| formula | space group | case | theory | remark | result | measured |
|---|---|---|---|---|---|---|
| AcCuF6(11-20) | R-3m | slab thickness = 3.6 Å | DFT-HSE06 | - | magnetic moment per atom 0.25 μ_B/atom | - |
| strontium nitride fluoride (Sr2NF) | - | slab model of the (001) surface, ~13 Å thick, outermost F replaced by Cl | DFT-r2SCAN | - | calculated VBM–CBM gap 1.50 eV | - |
| Be2CsI5 | C2 | sulfur substituting for iodine (S_I) (site 1 of 3), on 1 of 20 sublattice sites | DFT-HSE06 | - | length of lattice vector a 12.04 Å; b-axis lattice constant 6.300 Å; cell length c 8.506 Å; mean dopant–neighbour distance over the 2 closest atoms 2.049 Å; volume change per atom -0.452 % | - |
| As2Ca2Pt(001) | C2/m | slab thickness = 9.6 Å | DFT (LDA) | - | N(E) within ~0.2 eV of EF 0.575 states/eV per atom | - |
| LaRh2P2 | P4/nmm | neutral Rh vacancy (5-fold site), 40-atom cell, from the pure elements | rev-vdW-DF2 | doubtful: it includes the strain energy of another functional's geometry | E_f 2.05 eV | - |
| LiRhSe2(10-10) | P-3m1 | slab thickness = 6.5 Å | AM05 | - | E_vac − E_CBM 5.11 eV | - |
| aluminum diboride (AlB2) | - | slab model of the (10-11) surface, ~10 Å thick, outermost Al replaced by Mn | DFT-PBEsol | - | N(E) within ~0.2 eV of EF 0.296 states/eV per atom; electron spin polarization in an energy window around EF -28.88 %; largest local magnetic moment (spin contribution) 2.939 μB | - |
| CuAg3TiTe4 | I222 | - | DFT-HSE06 | - | median optical transition energy E_med 4.195 eV; formation energy referenced to the I-42m phases of Cu4TiTe4 and Ag4TiTe4 -11.20 meV atom⁻¹ | - |
| AuBr2Rb3 | Immm | - | AM05 | - | calculated VBM–CBM gap 3.39 eV | - |
| CsKC2 | Pnma | - | DFT-HSE06 | - | volume 27.6 Å^3/atom | - |
| gallium(II) sulfide (GaS) | Pnnm | (001) surface, slab thickness = 10.9 Å | DFT-PBEsol | - | calculated VBM–CBM gap 1.44 eV | bulk GaS (phase not stated): band gap 2.53 eV (single crystal, 298 K, indirect) |
| KLi2O4V | I-42m | - | DFT-PBEsol | - | calculated VBM–CBM gap 3.82 eV | - |
| AgAuS2 | P21/c | selenium substituting for sulfur (Se_S) (3-fold site), 3.12% Se-doped | DFT-HSE06 | - | calculated largest gap near EF 1.127 eV; calculated energy gap between occupied and unoccupied states 1.127 eV | - |
| Fe5Ge3 | P63/mcm | Co substituting for Fe (8-fold site), 1 in 20 | DFT-r2SCAN | doubtful: the cells may differ in a second way, such as a distortion that only some of them made, so their differences needn't come from the stated change | net spin magnetisation per cell 43.94 μB | - |
| Mo4Nb4W3(110) | C2/m | slab thickness = 4.4 Å | DFT-HSE06 | - | N(E) within ~0.2 eV of EF 0.818 states/eV per atom | - |
| CsF6Pt | - | slab model of the (11-20) surface, thickness ≈ 8 Å, indices referred to the ordered cell, Cl substituted for the outermost F | HISS+SOC | - | E_vac − EF 8.06 eV | - |